First-principles data

* one He atom on free-standing monolayer 1H-WSe2 with two Se vacancies, one in each face and as close as they can be, in its physisorption well: r2SCAN+rVV10 theoretical Γ-point band gap (79-atom sheet supercell) 1.29 eV
* one HCl molecule on free-standing monolayer h-BN with a six-atom hole (one ring) whose 6 rim atoms each carry one H, at the transition state for passing through: HSE06-D3(BJ) on r2SCAN+rVV10 geometries theoretical Γ-point band gap (72-atom sheet supercell) 5.63 eV
* one He atom on free-standing monolayer 1T-HfS2 with one S vacancy in the upper face, in its physisorption well on the upper side: HSE06-D3(BJ) on r2SCAN+rVV10 geometries theoretical Γ-point band gap (47-atom sheet supercell) 0.36 eV
* one N2 molecule on free-standing monolayer 1H-MoS2 with one Mo vacancy, chemisorbed: HSE06-D3(BJ) on r2SCAN+rVV10 geometries (remark: one such state, which may not be the lowest) theoretical Γ-point band gap (80-atom sheet supercell) 0.72 eV
* one Ar atom on free-standing pristine monolayer InSe, in its physisorption well: HSE06-D3(BJ) on r2SCAN+rVV10 geometries theoretical Γ-point band gap (64-atom sheet supercell) 2.51 eV
* one Ar atom on free-standing monolayer 1H-WS2 with two S vacancies, one in each face and as close as they can be, at the transition state for passing through: HSE06-D3(BJ) on r2SCAN+rVV10 geometries (remark: bonds of the sheet break open; new bonds form within the sheet; an electronic state is unsure) theoretical Γ-point band gap (79-atom sheet supercell) 0.73 eV
* one Kr atom on free-standing monolayer h-BN with a ten-atom hole (two fused rings) whose 8 rim atoms each carry one H, the relaxed defect's two sides differ, and one is called the upper, at the transition state for passing through: HSE06-D3(BJ) on r2SCAN+rVV10 geometries theoretical Γ-point band gap (94-atom sheet supercell) 5.62 eV
* single helium atom on a perfect, unsupported hexagonal SiO₂ double layer, in its well within the opening: r2SCAN+rVV10 theoretical Γ-point band gap (84-atom sheet supercell) 6.17 eV
* one He atom on free-standing monolayer h-BN with a four-atom hole (one N and its three neighbours) whose 6 rim atoms each carry one H, at the transition state for passing through: HSE06-D3(BJ) on r2SCAN+rVV10 geometries theoretical Γ-point band gap (74-atom sheet supercell) 5.60 eV
* one Ar atom on free-standing monolayer 1H-MoS2 with one Mo vacancy, in its physisorption well: HSE06-D3(BJ) on r2SCAN+rVV10 geometries theoretical Γ-point band gap (80-atom sheet supercell) 0.90 eV
* one Ne atom on free-standing pristine hexagonal bilayer SiO2, in its well within the opening: r2SCAN+rVV10 theoretical Γ-point band gap (84-atom sheet supercell) 6.15 eV